DFT results

- Na3Ba2SrAsSb2 (space group Amm2): WC (remark: doubtful: it includes the strain energy of another functional's geometry) mixing enthalpy with respect to P-62m Na3Ba3AsSb2 and P-62m Na3Sr3AsSb2 1.198 meV atom⁻¹